First-principles data

| Compound | Symmetry | System | Functional | Result | experimental value |
|---|---|---|---|---|---|
| Sn2HfTiO6 | I4mm | - | SevenNet-0 (machine-learned potential) | lowest zone-center optical phonon frequency (negative if imaginary) -51.42 cm^-1 | - |
| orthorhombic Sn2SrCaO6 | No. 38 | - | DFT (PBEsol) | lowest zone-center optical phonon frequency (negative if imaginary) -88.91 cm^-1 | - |
| tetragonal silver(II) oxide | No. 131 | +0.75% equibiaxial strain in (001) | PET-OMat-S (machine-learned potential) | lowest zone-center optical phonon frequency (negative if imaginary) 106.5 cm^-1 | - |
| orthorhombic AlCoMoTi | No. 47 | +3% equibiaxial strain in (010), other strain components zero | PET-OMat-S (machine-learned potential) | lowest zone-center optical phonon frequency (negative if imaginary) 97.44 cm^-1 | - |
| hexagonal Co3ZrB2 | No. 191 | +2% uniaxial strain parallel to [11-20] | DFT (PBEsol) | lowest zone-center optical phonon frequency (negative if imaginary) 153.2 cm^-1 | - |
| trigonal platinum disulfide | No. 164 | +1.6% equibiaxial strain in (0001) | DFT-LDA | lowest zone-center optical phonon frequency (negative if imaginary) 287.5 cm^-1 | - |
| hexagonal WMoS2Te2 | No. 187 | - | PBE+D3(BJ) | lowest zone-center optical phonon frequency (negative if imaginary) 29.74 cm^-1 | - |
| Hf3GeSi2N8 | Pm | - | PET-OMAD-S (machine-learned potential) | lowest zone-center optical phonon frequency (negative if imaginary) -69.64 cm^-1 | - |
| trigonal ordered Zr0.5Ti0.5S2 | No. 164 | shear strain of +1.8% between the [0001] and [1-100] directions | PBE+D3(BJ) | lowest zone-center optical phonon frequency (negative if imaginary) 36.65 cm^-1 | - |
| In2GaPSb2 | Imm2 | +5.4% shear strain between [100] and [001] | PET-OMat-S (machine-learned potential) | lowest zone-center optical phonon frequency (negative if imaginary) 41.60 cm^-1 | - |
| rhombohedral Ga3Al4As7 | No. 160 | - | MACE-MPA-0 (machine-learned potential) | lowest zone-center optical phonon frequency (negative if imaginary) 35.67 cm^-1 | - |
| anatase titanium dioxide | No. 141 | -2% equibiaxial strain in (001) | PBEsol+D3(BJ) | lowest zone-center optical phonon frequency (negative if imaginary) 137.4 cm^-1; direction-averaged optical dielectric constant 6.559; polarization-averaged long-wavelength refractive index 2.561; refractive index difference ne − no -0.132 | unstrained TiO2 (anatase, I41/amd): electronic permittivity 6.25 (single crystal, from square of refractive index), refractive index 2.55 (visible), size of the birefringence 0.07 (single crystal, at 589 nm) |
| trigonal Ta2ZrC3 | No. 164 | +0.8% uniaxial strain parallel to [0001] | PET-OMAD-S (machine-learned potential) | lowest zone-center optical phonon frequency (negative if imaginary) 107.1 cm^-1 | - |
| TlIn2P3 | P3m1 | +4.5% uniaxial strain along [1-100] | DFT (PBEsol) | lowest zone-center optical phonon frequency (negative if imaginary) 36.71 cm^-1 | - |
| trigonal ZnHgSSe | No. 156 | +1.6% equibiaxial strain in (0001) | DFT (r2SCAN) | lowest zone-center optical phonon frequency (negative if imaginary) 16.07 cm^-1 | - |
| 2H-Si0.5Ge0.5 | - | +1% equibiaxial strain in (0001) | DFT-LDA | lowest zone-center optical phonon frequency (negative if imaginary) 64.47 cm^-1 | - |